Calculated properties

| crystal | symmetry | functional | relative energy E_rel (reference: R3m structure) [meV per atom] |
|---|---|---|---|
| C1 Si1 | P-6m2, No. 187 | PET-OMAD-S (machine-learned potential) | 1299 |